Simulation summary

an m-HfO2 (001) slab in vacuum (P21/c, 6 cation layers) (Ta,N co-doped 2×1 cell, 1 Ta on Hf and 1 N on O per 53 Å² cell, bare, dopants in the second cation layer) was studied in r²SCAN+rVV10 (remark: not checked against measurements), where its ECN_av(Ta) equals 5.7, its mean distance from Ta to its bonded neighbours equals 2.024 Å, its mean Ta Bader charge equals 2.87 e, its mean cation coordination number of N equals 4, its mean distance from N to its bonded neighbours equals 2.160 Å and its mean N Bader charge equals -1.64 e.
the 6-cation-layer rutile (P42/mnm) TiO2(110) slab in vacuum (p(2×1), clean surfaces, 1 substitutional Ta at Ti sites with 1 N at O sites per 38 Å² cell, dopants in the surface cation layer) was studied in r²SCAN+rVV10 (remark: not checked against measurements), where its ECN_av(Ta) equals 5.8, its mean distance from Ta to its bonded neighbours equals 1.971 Å, its mean Ta Bader charge equals 2.94 e, its mean cation coordination number of N equals 3, its mean distance from N to its bonded neighbours equals 1.910 Å and its mean N Bader charge equals -1.34 e.